Calculated properties

* titanium trialuminide (101)/calcium sulfate (001): r²SCAN+rVV10 (remark: this method failed a lab check: work of separation) work of separation (WoS) 0.44 J/m²
* V2B3 (010)/V3Sn (100): r²SCAN+rVV10 work of separation (WoS) 4.71 J/m², shortest nearest-neighbor distance across the interface 2.21 Å, work function of V2B3 minus that of V3Sn 0.13 eV
* P4/nmm PrSF(001) on Pa-3 PtP2(100): r²SCAN+rVV10 work of separation (WoS) 1.61 J/m², shortest nearest-neighbor distance across the interface 2.58 Å, interfacial dipole -0.95 eV
* Fm-3m YP(100) on R3m MoS2(0001): r²SCAN+rVV10 (remark: this method failed a lab check: work of separation) work of separation (WoS) 0.44 J/m²